Computed values

TaNbC2 (space group P-1), neutral C vacancy (site 3 of 5), 32-atom cell
functional: DFT (PBEsol)
density of states within about 0.4 eV of the Fermi energy: 0.356 states/eV per atom